Calculated properties

When rhombohedral C2NiO6Pb (No. 166) (at 7.5 GPa) is calculated with LAK, the directional harmonic mean hole mass ⟨1/m_h*⟩⁻¹ is 3.121 m₀ and the largest single-site spin moment (m_max) is 1.743 μ_B.
We ran RS-DDH on monoclinic C13H10N4Te5 (No. 5) (under biaxial strain of -1.5% in the (010) plane) and found that its calculated direct gap E_g,dir is 2.576 eV.